| Formula | Space group | Functional | Formation energy per atom [eV/atom] |
|---|---|---|---|
| Cu$_{2}$HgSnSe$_{3}$S | #8 | r2SCAN | -0.34 |
| M-type gadolinium tantalate | #15 | r2SCAN | -3.51 |